Simulation summary

[PBEsol on HSE06 geometries] wurtzite GaN (space group P63mc), Ge on Ga's site next to Li on Ga's site, charge +1, spin 1, about C1 symmetry, nucleus: Ga with 4 N at 1.93 to 1.95 Å, 3.88 Å from the atom with the most spin (remark: the isotropic part lacks core polarization): ⁶⁹Ga isotropic hyperfine coupling = -36.3 MHz, b(⁶⁹Ga) (axial hf term, A∥ = a + 2b) = 1.26 MHz
[r2SCAN on HSE06 geometries] β-Ga₂O₃ (space group C2/m, monoclinic), Be substituting for Ga, charge +1, spin 1, on the Ga site with 4 O at a mean 1.84 Å, about C1 symmetry, nucleus: Ga with 6 O at 1.92 to 2.15 Å, 2.15 Å from the atom with the most spin, mean of 2 alike (remark: a lower, rearranged state exists; the isotropic part lacks core polarization; in a test radical the isotropic part was over 25% off the all-electron value): ⁶⁹Ga isotropic hyperfine coupling = -20.6 MHz, b(⁶⁹Ga) (axial hf term, A∥ = a + 2b) = -0.36 MHz